Calculated properties

Task: estimate the PBE+U result for K2CrVF10 [Pmc2_1, No. 26].
Answer: largest spin moment on one atom 2.020 μB